First-principles data

Formula, Symmetry, Case, Functional, Defect formation enthalpy ΔHf [eV]
CoFe2Ge, P4/mmm, "neutral cobalt vacancy (V_Co), 32-atom cell, from the pure elements", PET-OMat-S (machine-learned potential), 0.95